{"compound": "RhNiCu6", "space_group": "P4/mmm", "method": "PET-OMat-S (machine-learned potential)", "lowest optical phonon at the zone centre (negative if imaginary) [cm⁻¹]": 116.1}
{"compound": "HgSn2ZnSe4", "space_group": "C2/m", "method": "SOGGA", "formation energy [eV per atom]": -0.34}
{"compound": "rhombohedral KNbO3", "system": "under +4.5% shear between [11-20] and [1-100]", "method": "r2SCAN+D3(BJ)-ATM", "computed band gap [eV]": 2.47}
{"compound": "TiNiPtAl", "space_group": "F-43m", "system": "8 GPa", "method": "optB88-vdW", "volume [Å³ per atom]": 13.6}